First-principles data

According to LAK on r²SCAN geometries, an O atom (bonded to 2 In and 2 Zn; 3.00 Å from the defect) (the lower in coupling of 2 such) at an O vacancy holding one H (charge +1; as H on metal; the missing O was bonded to 2 In and 2 Zn; nearest metals In at 1.9 Å, Zn at 2.0 Å, Zn at 2.2 Å, In at 3.0 Å and Ga at 3.0 Å) in amorphous In-Ga-Zn oxide (In:Ga:Zn = 1:1:4) (remark: such values missed their lab check; a learned potential made the glass) has a quadrupole coupling C_Q of ¹⁷O of -3.94 MHz.
At the r²SCAN on HSE06 geometries level, the calcium-lithium pair (Ca_Hf–Li_i) in monoclinic HfO2 (P21/c) (q = 0, S = 1/2, approximately C1 symmetry) (remark: this charge is never the stable one) shows a net spin on all the Ca atoms of 0.01 electrons, a net spin on all the Hf atoms of -0.04 electrons, a net spin on all the Li atoms of 0.00 electrons and a net spin on all the O atoms of 1.03 electrons.
At the r²SCAN+rVV10 level, Nb(110) slab, initially bare, with N surface coverage of 6.5 atoms per square nanometre (0.92 nm² supercell) (remark: a rebuilt layer, which a real surface needn't reach; from a provisional projection) shows a mean ICOHP of the intact back bonds to Nb before the modification (surface Nb bonded to 2 N of the added atoms) of -2.13 eV and a mean ICOHP of the intact back bonds to Nb after the modification (surface Nb bonded to 2 N of the added atoms) of -1.62 eV.
At the HISS level, fluorine incorporated in place of oxygen in an amorphous Ga-Zn-O network (Ga-to-Zn ratio of 1 to 2) (fourfold oxygen site, Zn–O bonds of 1.95, 1.97, 2.00 and 2.02 Å before substitution, εF at the CBM, ½F2 and ½O2 as references) (remark: a learned potential made the glass; not checked against measurements; one site in one model; includes a lasting rearrangement of the glass) shows a formation energy (charge +1) of -0.96 eV.
At the r2SCAN level, the carbon-lithium pair (C_As–Li_i) in zinc-blende GaAs (charge-state-specific ground-state geometry) shows a lowest principal value of the elastic dipole (positive if it expands the crystal) (charge 0) of -9.2 eV, a middle principal value of the elastic dipole (positive if it expands the crystal) (charge 0) of -8.3 eV and a highest principal value of the elastic dipole (positive if it expands the crystal) (charge 0) of -8.3 eV.
At the HSE06 on r²SCAN geometries level, an In atom (bonded to 6 O; 2.97 Å from the defect) at interstitial H (charge -1; as a hydroxyl; nearest metals Zn at 2.4 Å, Ga at 2.4 Å, Ga at 2.5 Å, Ga at 2.7 Å and In at 2.9 Å) in amorphous In-Ga-Zn oxide (In:Ga:Zn = 3:2:1) (remark: such values missed their lab check, which had only other elements; a learned potential made the glass; metals trap two of the electrons, and in HSE06 such forms are almost never as stable as charge +1; includes a lasting rearrangement of the glass) shows a quadrupole coupling C_Q of ¹¹⁵In of 145 MHz.
At the r2SCAN level, the recoil ejection of GeH from the surface of Si0.5Ge0.5(100), with OH on each dimer's Si and H on its Ge, on alternate sides of the row (kick along the outward normal to the group GeH as a whole, which has 3 Ge-Si bonds to the surface and whose Ge lies 2.14 Å below the highest atom, 1.22 nm² cell at 0 K) (remark: not checked against measurements) shows a frozen-atom removal energy (to take neutral GeH far away with every atom frozen) of 6.26 eV.
At the RPBE//rev-vdW-DF2 level, SiH3CH3* → CH3* + SiH3* on Si-terminated Mo3Si(110) with 3.7 PF3 nm⁻² preadsorbed (supercell area of 1.35 nm²) (remark: the layer rearranges into a higher form than its reference, and a lower one may exist) shows a reverse activation barrier from the separately adsorbed products of 0.88 eV, an energy of the transition state relative to the gas-phase reactant of 1.46 eV and an energy of the transition state less that on the clean surface, both relative to the gas of 1.22 eV.
At the PBEsol on r²SCAN geometries level, dissolved Mg in HfC (Fm-3m) (rich limits set by the pure elements or spontaneous vacancies, ignoring other compounds) (remark: not checked against measurements) shows an equilibrium activation energy of diffusion as an interstitial, from its most stable site (Hf-rich) of 5.54 eV and an equilibrium activation energy of diffusion as an interstitial, from its most stable site (C-rich) of 6.75 eV.
At the optB88-vdW//rev-vdW-DF2 level, the reaction TiBr4(g) + 2 SiH3Cl(g) → TiSi2(s) + 4 HBr(g) + 2 HCl(g) (remark: this method missed its lab check, putting depositions too far uphill) shows an electronic reaction energy of 5.04 eV, a reaction free energy with each gas at 1 bar (200 °C) of 3.23 eV, a reaction free energy with each gas at 1 bar (300 °C) of 2.88 eV and a reaction free energy with each gas at 1 bar (400 °C) of 2.53 eV.
According to PBEsol on rescaled r²SCAN geometries, chlorine interstitial migration in Nb2N (P-31m) (in its equilibrium configuration Cl kicks out a host N atom and occupies its site) (remark: not checked against measurements; the lowest interstitial has a host atom off its site, which may take a high barrier to reach; in the undisturbed crystal it would dissolve less, bind to vacancies more strongly and perhaps move faster; the small cell strains the saddle, raising its energy; reaching this path from the most stable site may cost more) has a migration barrier for diffusion within the (001) plane (without zero-point energy) of 1.26 eV and a migration barrier for diffusion within the (001) plane (with zero-point energy from r2SCAN) of 1.24 eV.
At the r²SCAN+rVV10 level, the band of the O-H stretch of OH bonded to two Al (one mode per cell) at the reacting site after the step O-SiMe3* + TiCl4 → O-TiCl3* + SiMe3Cl (earlier: SiMe3(NMe2) binds at O-H and loses NMe2 as HNMe2) on hydroxyl-covered (0001) face of alpha-Al2O3 with 15.3 bridged OH groups/nm² (1.4 nm² surface cell) (remark: not checked against measurements; the product may have lower forms) shows an infrared intensity (per cell, field normal to the surface) of 17 km/mol.